Computed values

- BiGaS$_{3}$ (No. 164): r2SCAN+rVV10 density 5.13 g/cm^3, decomposition energy ΔE$_{d}$ (compound minus competing phases) 101 meV/atom, cohesive energy 3.50 eV atom⁻¹
- FeAsO$_{4}$ (No. 82): r2SCAN+U density 3.03 g/cm^3 [measured: FeAsO4 (monoclinic, P21/c): density 4.32 g/cm³ (single crystal, specific gravity)]
- SrLaYScO$_{5}$Cl (No. 129): r2SCAN+rVV10 density 5.10 g/cm^3, decomposition energy ΔE$_{d}$ (compound minus competing phases) 81 meV/atom, cohesive energy 6.63 eV atom⁻¹
- Ba3Tl2P4 (C2/c): r²SCAN density 5.60 g/cm^3, decomposition energy ΔE$_{d}$ (compound minus competing phases) 118 meV/atom, cohesive energy 3.44 eV atom⁻¹
- Co$_{7}$Ge$_{4}$ (No. 8): r²SCAN density 8.73 g/cm^3, decomposition energy ΔE$_{d}$ (compound minus competing phases) 117 meV/atom, cohesive energy 4.38 eV atom⁻¹, electronic density of states at the Fermi level N(E$_{F}$) 0.60 per eV per atom
- CsBaHf$_{4}$Sb$_{4}$N$_{2}$ (No. 123): r²SCAN density 7.76 g/cm^3, decomposition energy ΔE$_{d}$ (compound minus competing phases) 45 meV/atom, cohesive energy 5.10 eV atom⁻¹, electronic density of states at the Fermi level N(E$_{F}$) 0.23 per eV per atom
- K$_{2}$Ni(CN)$_{2}$ (No. 136): r2SCAN+rVV10 density 2.09 g/cm^3, decomposition energy ΔE$_{d}$ (compound minus competing phases) 204 meV/atom, cohesive energy 4.79 eV atom⁻¹
- Pd$_{9}$Zn$_{9}$Si$_{2}$ (No. 14): r²SCAN density 9.15 g/cm^3, decomposition energy ΔE$_{d}$ (compound minus competing phases) 35 meV/atom, cohesive energy 3.48 eV atom⁻¹, electronic density of states at the Fermi level N(E$_{F}$) 0.22 per eV per atom